We ran HSEsol on a two-dimensional (2D) nanosheet of tetragonal AuI [P4₂/ncm] (2-layer) and found that its electron affinity is 3.16 eV.

We ran DFT-r2SCAN on In substituting for Mg (site 3 of 3) in Mg5Se2Te3 [C2/m] (1 in 15) and found that its substitution energy is 1.87 eV.

When orthorhombic TiSiO₄ (010) [Cmmm] (t_film = 6.3 Å) is calculated with DFT-r2SCAN, the mean distance to the nearest neighbour is 1.778 Å, the distance between the film's outermost nuclei is 5.686 Å and the shortest distance between two atoms is 1.680 Å.

When WMoS2Te2 [P3m1] is calculated with PBE+D3(BJ), the lattice constant a is 3.313 Å and the lattice constant c is 25.83 Å.